Calculated properties

Compound; Case; Method; Remark; Impurity segregation energy at the preferred site with respect to an interstitial position in bulk W (negative = exothermic) [eV]
C at the Σ13 (431)[-111] symmetric tilt grain boundary in bcc W; one solute atom per 1.02 nm²; RPBE; the same calculation in r2SCAN missed its lab check; -2.08